Compound & Space group & Case & Functional & Remark & Result \\
\hline
surface site with coordination number 5 on α-AlF3(01-12) & - & reaction Al* + 3 F* + 2 H2(g) → Al vacancy + AlH2F(g) + 2 HF(g) at a top Al atom (originally bonded to 5 F), 1.92 nm² cell & ωB97M-V//r2SCAN+rVV10 & r2SCAN+rVV10 missed its lab check on which materials etch & overall reaction energy per atom removed 8.72 eV \\
LuPtAs & P63/mmc & r2SCAN structure & PBEsol + Boltzmann transport with a constant mean free path & the same calculation in r2SCAN missed its lab check; so anisotropic that a polycrystal's value can lie far from the mean & apparent charge-carrier density from the modulus of the mean Hall constant at 295 K 1.17 ×10²² cm⁻³; μ_H/λ at 295 K (mean free path λ in nm) 1.96 cm2/V·s \\
amorphous GaZnO_x (Ga/Zn = 1/5) & - & Zn atom (neighbours O at 1.89, 1.93, 1.94 and 2.02 Å; nearest metal Ga at 2.95 Å; 3.18 Å from the defect) at an O vacancy (charge +1; the missing O was bonded to 2 Ga and 1 Zn; nearest metals Ga at 1.4 Å, Ga at 1.7 Å, Zn at 2.6 Å, Zn at 3.1 Å and Zn at 3.2 Å) & LAK on r2SCAN geometries & not checked against measurements; a learned potential made the glass; the structure isn't a minimum in HSE06; the isotropic part lacks core polarization; this form is never the stable one in HSE06 & A_iso(⁶⁷Zn) -5.4 MHz; smallest-magnitude principal value of the ⁶⁷Zn hyperfine tensor -5.2 MHz; principal ⁶⁷Zn HFCC (middle in magnitude) -5.4 MHz; zinc-67 principal hyperfine parameter A of largest magnitude -5.5 MHz \\
amorphous HfO2 with 6.7 OH per 100 Å² of surface & - & reaction Hf(NEtMe)4 → HfC12H32N4(H)* (in which the surface's O-H bond parts, with what it took from the surface in brackets; Hf(NEtMe)4 = tetrakis(ethylmethylamido)hafnium) at a full inhibitor layer of acetic acid (bound by AcOH + OH* → C2H3O2* + H2O; 6.7 per nm²), less one molecule per cell,, 1.19 nm² cell & ωB97M-V//r2SCAN+rVV10 & not checked against measurements; one patch of a glass that a learned potential made & transition-state level, with the zero of energy at the separated reactants -0.34 eV; ΔE‡ shift of the TS level by the inhibitor (inhibited − uninhibited, best site on each) 1.31 eV; ΔE_rxn (separated reactants → adsorbed products) -1.90 eV \\
clean CoSi2(111) surface with Si–Co–Si trilayer termination & - & Cl atom (in CH3Cl2Si; bonded to Si) of reacted SiMeCl3 (split into CH3Cl2Si (on Co and Si) and Cl (on Co and Si)), coverage 0.91 per nm² & RPBE ΔSCF on r2SCAN+rVV10 geometries & its lab check passed, but had no case like this; other products may be lower & Cl 2p3/2 core-electron binding energy (CEBE) from E_F on a scale anchored to one measured line 198.83 eV \\
reaction Al(dmap)(CH3)2* → Al(dmap)(CH3)* + CH3* on Cu(111) & - & dmap: 1-dimethylamino-2-propoxide & rev-vdW-DF2 & this method missed its lab check & energy barrier for the surface reaction from the adsorbed initial state 0.52 eV; transition-state energy relative to the gas-phase reactant -0.43 eV \\
polar Pca2₁ phase of Hf0.5Zr0.5O2 with 12.5 cat.% C & - & stress-free, one quasi-random Hf14Zr14C4O64 cell & r2SCAN+rVV10 & not checked against measurements & a 5.266 Å; b-axis lattice constant 5.030 Å; lattice parameter c 5.080 Å \\
Cr adatom on a freestanding h-BN monolayer & - & - & HSE06 & not checked against measurements & binding energy of the free neutral atom to the sheet (positive if bound) 0.01 eV \\
CF2 on H-covered Ru(0001) (θ_H = 1 ML, fcc hollows) & - & coverage 0.99 per nm², intact & vdW-DF2 & at best metastable, as a reacted form is lower in r2SCAN+rVV10; a bond of the surface opens & shortest C(adsorbate)-Ru(surface) bond length 2.10 Å \\
Al(CH3)Cl2* on Mo(321) & - & - & rev-vdW-DF2 & this method missed its lab check; some starts fell apart, so it may be short-lived & adsorption energy, with more negative values meaning stronger binding -3.12 eV; E_f (vs. Al(s), CH4(g), HCl(g), H2(g)) -4.65 eV \\
F-for-O substitution in amorphous In-Ga oxide with 3 In to every 1 Ga & - & at an O site originally bonded to Ga at 1.81 Å, Ga at 1.99 Å, In at 2.10 Å & HSE06 (relaxed in HSE06) & a learned potential made the glass; not checked against measurements; one site in one model & O-vacancy filling reaction energy vs. ½F2 (q_empty = 0, q_filled = +1, E_F at CBM, favorable below zero) -4.22 eV; O-vacancy filling reaction energy vs. ½F2 (q_empty = +2, q_filled = +1, E_F at CBM, favorable below zero) -4.02 eV \\
amorphous indium gallium zinc oxide with an atomic ratio of In:Ga:Zn = 1:2:1 & - & O atom (bonded to 1 In and 3 Ga at 1.86 to 2.25 Å), defect-free, quenched sample 3 & r2SCAN with semicore states & such values missed their lab check; a learned potential made the glass & oxygen-17 quadrupolar coupling C_Q 4.51 MHz \\
amorphous Al2O3 with 7.2 F atoms/nm² & - & surface Al atom (bonded to F and 4 O, and to N of the adsorbate; 1.7 Å below the adsorbate-free surface's top heavy atom) beside intact adsorbed NH3, coverage 0.90 per nm² & HSE06 ΔSCF on r2SCAN+rVV10 geometries & its lab check passed, but had no case like this; one small patch, and a learned potential made the glass; the surface is metastable, as it has a lower form; a bond of the surface opens & binding energy offset of the aluminum 2p3/2 photoemission peak from the substrate's own peak 0.52 eV \\
α-quartz SiO2 & - & iron at an interstitial site, net spin 3 μB at charge -1 and 2 μB at charge -2, in a metastable form at charge -2 & DD-r2SCAN & such values missed their lab check & E_opt (vertical), electron photoionization to the conduction band from charge -2 2.60 eV; vertical PL energy, valence band hole captured by the defect at q = -2 7.98 eV \\
amorphous Si3N4 with 4.3×10¹⁴ cm⁻² NH2 and 4.3×10¹⁴ cm⁻² NH & - & reaction N-H* + HfCp(NMe2)3 → N-Hf(C5H5)(NMe2)2* + HNMe2 (HfCp(NMe2)3 = (cyclopentadienyl)tris(dimethylamido)hafnium) at a full inhibitor layer of pivalic acid (bound by tBuCOOH + NH2* → C5H9O2* + NH3; 3.4 per nm²), 1.16 nm² cell, gas at 10 Pa & transition-state theory on HSE06-D3(BJ)//r2SCAN+rVV10 & not checked against measurements; from a constrained structure, not a true saddle; its edge-sharing tetrahedra may be unusually reactive; one patch of a glass that a learned potential made; the final products' energy is unknown; the slab has a lower form; with estimated vibrations & log10 of the net turnover frequency in s⁻¹ at 150 °C, neglecting competing reactions -120.2; log10 of the net turnover frequency in s⁻¹ at 250 °C, neglecting competing reactions -98.1; log10 of the net turnover frequency in s⁻¹ at 350 °C, neglecting competing reactions -83.0 \\
a-InGaZnO4 at a low density of 5.24 g/cm³ & - & O atom (bonded to 2 In and 1 Ga; to 3 In and 1 Ga without the defect; 3.12 Å from the defect) at an O vacancy holding one H (charge +1; as H on metal; the missing O was bonded to 1 In, 2 Ga and 1 Zn; nearest metals Ga at 2.0 Å, Ga at 2.0 Å, Zn at 2.1 Å, In at 2.4 Å and Zn at 3.7 Å) & r2SCAN & such values missed their lab check; a learned potential made the glass; the structure isn't a minimum in HSE06 & oxygen-17 quadrupolar coupling C_Q 3.72 MHz; quadrupolar asymmetry 0.59 \\